rev-vdW-DF2//r2SCAN+rVV10 gives the etch step (*O)3Si(OSi(CH3)3) + HF(g) + NH3(g) → (*O)2SiF(OSi(CH3)3) + *OH + NH3(g) (HF breaking the Si-O back bond, with NH3 as the proton's relay) on noncrystalline SiO₂ with a mixed termination of Me3SiO (2.1 per nm²) and OH (2.1 per nm²) (at the silicon atom originally bound to oxygen at 1.59, 1.61, 1.65 and 1.65 Å, with the 1.61 Å bond being cleaved, 1.45 nm² slab model) (remark: r2SCAN+rVV10 missed its lab check on barriers; one patch of a glass that a learned potential made; one site of one small amorphous model) an activation barrier (from the adsorbed state) of 0.88 eV, a transition-state energy (relative to the separated reactants) of -0.57 eV and a reverse barrier (from the adsorbed products) of 0.21 eV.
HSE06-D3(BJ)//r2SCAN+rVV10 gives the reaction SiCl3* + H* → SiCl2* + HCl(g) (elimination from an adsorbed fragment; the group's Cl leaves with the other site's H, and its Si atom bonds to that site) at the two atoms of one dimer (Ge-SiCl3 and Ge-H) on H/Ge(001)-(2×1), H-covered everywhere but the reaction site (2.56 nm² simulation cell) (remark: not checked against measurements) an activation barrier of 2.78 eV and a reverse barrier (from the adsorbed products) of 0.91 eV.